formula	symmetry	system	functional	result
LaRhS3	Pnma, orthorhombic	carriers: holes, per-atom: 0.1	r2SCAN meta-GGA	r2SCAN superconducting transition temperature at a doping of 0.1 holes per atom 0.2 K; superconducting Tc from an anisotropic r2SCAN calculation at a hole concentration of 0.1 per atom 0.1 K; EPC constant λ at a p-type doping level of 0.1 holes/atom (r2SCAN) 0.32; r2SCAN logarithmically averaged phonon energy ħω_log at a doping of 0.1 holes per atom 19.6 meV
α-PbO2	Pbcn	-	HSE06 hybrid DFT	computed smallest direct gap 0.20 eV